DFT results

Task: estimate the r²SCAN on HSE06 geometries result for Hf-site vanadium in monoclinic hafnia (charge 0, spin 1/2, about C1 symmetry, nucleus: O with 1 V at 2.08 Å and 3 Hf at 2.15 to 2.25 Å, 2.08 Å from the atom with the most spin) (remark: in a test radical the isotropic part was over 25% off the all-electron value).
Answer: isotropic ¹⁷O HFCC 1.82 MHz and ¹⁷O dipolar hyperfine coupling T (A∥ = a_iso + 2T) 1.92 MHz